With PBEsol ΔSCF on r²SCAN+rVV10 geometries, we obtain for a surface Rh atom (bonded to 9 Rh, and to Cl of the adsorbate; 0.2 Å above the adsorbate-free surface's top heavy atom; one of 3 alike) beside intact adsorbed InCl3 on pristine rhodium (111) substrate (coverage 1.01 per nm²) (remark: its lab check passed, but had no case like this; at best metastable, as a reacted form is lower) a Rh 3d5/2 binding energy (referenced to the Fermi level, calibrated to one measured line) of 306.98 eV and a ΔEB(Rh 3d5/2) relative to the substrate line of -0.24 eV.